Within PBEsol on HSE06 geometries, Ti_{i} in hexagonal gallium nitride (charge +2, spin 1, about C3v symmetry, nucleus: Ga with 4 N at 1.93 to 2.00 Å, 3.94 Å from the atom with the most spin, mean of 3 alike) (remark: the isotropic part lacks core polarization) is found to have an isotropic hf interaction constant a of ⁶⁹Ga of -1.53 MHz and a ⁶⁹Ga anisotropic hyperfine parameter b (A∥ = a + 2b) of -0.27 MHz.

Li_{Zn} in InGaZnO4 (IGZO) (P2/m) (Ga and Zn ordered in rows, charge +1, spin 1, about C1 symmetry, nucleus: Ga with 4 O at 1.84 to 1.87 Å, 2.66 Å from the atom with the most spin) was studied in r²SCAN on HSE06 geometries (remark: the isotropic part lacks core polarization; in a test radical the isotropic part was over 25% off the all-electron value), where its isotropic hf interaction constant a of ⁶⁹Ga equals -18.0 MHz and its ⁶⁹Ga anisotropic hyperfine parameter b (A∥ = a + 2b) equals -0.25 MHz.

Mg_{Ga} in beta-gallium oxide (charge 0, spin 1/2, on the Ga site with 6 O at a mean 2.00 Å, about C1 symmetry, nucleus: Ga with 4 O at 1.81 to 1.86 Å, 3.29 Å from the atom with the most spin) was studied in PBEsol on HSE06 geometries (remark: the isotropic part lacks core polarization), where its isotropic hf interaction constant a of ⁶⁹Ga equals -18.3 MHz and its ⁶⁹Ga anisotropic hyperfine parameter b (A∥ = a + 2b) equals 0.66 MHz.

A vacancy of As in zinc-blende GaAs (F-43m) (charge 0, spin 1/2, about Cs symmetry, nucleus: Ga with 3 As at 2.50 to 2.63 Å and 1 Ga at 2.90 Å, 3.59 Å from the atom with the most spin, mean of 2 alike) was studied in PBEsol on HSE06 geometries (remark: this charge is never the stable one; the isotropic part lacks core polarization), where its isotropic hf interaction constant a of ⁶⁹Ga equals 229 MHz and its ⁶⁹Ga anisotropic hyperfine parameter b (A∥ = a + 2b) equals 6.32 MHz.